Computed values

| crystal | space group | theory | remark | formation energy from the elements [eV per atom] |
|---|---|---|---|---|
| Al2Ga3N4P | R3m | WC | doubtful: it includes the strain energy of another functional's geometry | -0.83 |
| P2Sc3Sn | P63/mmc | r²SCAN+D3(BJ) | - | -1.42 |
| Mg3Ni2Y | P6/mmm | MACE-MPA-0 (machine-learned potential) | - | -0.12 |
| GaPRb | C2/m | r²SCAN | - | -0.50 |